Calculated properties

Q: What does r²SCAN give for H5 K3 Zn1 [I4/mcm]?
A: The calculated least direct gap is 4.21 eV.

Task: estimate the r2SCAN+rVV10 result for K4 S2 Se1 [R-3m].
Answer: calculated least direct gap 2.01 eV

Q: What does r²SCAN give for As4 Mg1 [P41212]?
A: The calculated least direct gap is 1.18 eV.

Q: What does r²SCAN give for K1 Mn1 Na1 S6 [R3]?
A: The calculated least direct gap is 1.03 eV.

Task: estimate the r²SCAN result for FeCr3S6 [P21/m].
Answer: calculated least direct gap 0.52 eV

Q: What does HSE06 give for Cs2 Hf1 O3 [Cmcm]?
A: The calculated least direct gap is 5.40 eV, the calculated band gap with spin-orbit coupling is 5.35 eV, the density is 6.27 g/cm³ and the energy above competing phases is -59 meV/atom.

Q: What does HSE06 give for H2 Na1 Pd1 Rb1 [P4/nmm]?
A: The calculated least direct gap is 1.66 eV, the density is 3.67 g/cm³ and the energy above competing phases is 49 meV/atom.

Q: What does HSE06 give for half-Heusler ZrCoBi?
A: The calculated least direct gap is 2.31 eV.